Relaxed structures from a DFT study of MoO2I2 adsorbed on Mo(110) precovered with 10.7 H per nm²

They can include metastable forms and reference structures, such as a clean host or a free molecule. Learned potentials proposed many of the starting structures, and made any amorphous part.

A slab (H12I2Mo65O2), relaxed in rev-vdW-DF2 with the first 32 atoms held:
81
Lattice="10.9074 0 0 -3.6358 10.2836 0 0 0 25" pbc="T T F"
Mo 0 0 6
Mo 2.727 0 6
Mo 5.454 0 6
Mo 8.181 0 6
Mo -0.909 2.571 6
Mo 1.818 2.571 6
Mo 4.545 2.571 6
Mo 7.272 2.571 6
Mo -1.818 5.142 6
Mo 0.909 5.142 6
Mo 3.636 5.142 6
Mo 6.363 5.142 6
Mo -2.727 7.713 6
Mo 0 7.713 6
Mo 2.727 7.713 6
Mo 5.454 7.713 6
Mo 0.909 1.285 8.226
Mo 3.636 1.285 8.226
Mo 6.363 1.285 8.226
Mo 9.089 1.285 8.226
Mo 0 3.856 8.226
Mo 2.727 3.856 8.226
Mo 5.454 3.856 8.226
Mo 8.181 3.856 8.226
Mo -0.909 6.427 8.226
Mo 1.818 6.427 8.226
Mo 4.545 6.427 8.226
Mo 7.272 6.427 8.226
Mo -1.818 8.998 8.226
Mo 0.909 8.998 8.226
Mo 3.636 8.998 8.226
Mo 6.363 8.998 8.226
Mo 2.746 0.008 10.448
Mo 1.86 2.594 10.417
Mo 4.562 2.588 10.442
Mo 0.924 5.135 10.448
Mo 3.651 5.146 10.449
Mo -0.892 2.562 10.476
Mo 7.289 2.553 10.474
Mo 6.379 5.139 10.473
Mo 9.092 5.13 10.46
Mo 0.013 7.703 10.452
Mo 2.72 7.713 10.458
Mo 5.456 7.693 10.462
Mo 8.169 7.703 10.491
Mo 1.809 10.28 10.465
Mo 4.561 10.279 10.475
Mo 7.266 10.26 10.475
Mo 0.989 1.264 12.61
Mo 6.38 1.263 12.604
Mo 0.064 3.804 12.645
Mo 2.802 3.835 12.625
Mo -0.838 6.295 12.626
Mo 4.604 6.4 12.642
Mo -1.754 8.883 12.63
Mo 3.618 8.942 12.615
Mo 3.687 1.245 12.677
Mo 5.536 3.844 12.651
Mo 8.254 3.839 12.682
Mo 1.862 6.391 12.651
Mo 7.343 6.455 12.736
Mo 0.914 8.993 12.712
Mo 6.373 9.057 12.727
Mo 9.088 1.226 12.801
H -0.429 7.867 13.621
H 1.418 2.929 13.673
H 4.08 2.938 13.712
H 6.815 2.924 13.735
H 0.453 5.469 13.747
H 3.137 5.492 13.733
H 4.875 7.997 13.71
H 7.381 0.256 13.78
H 9.521 2.947 13.783
H 5.875 5.523 13.762
H 8.602 5.502 13.794
H 2.204 8.051 13.756
O 7.743 8.258 14.062
O 9.589 0.034 14.392
Mo 0.629 0.004 14.636
I -0.007 10.246 15.193
I 0.581 1.895 16.527
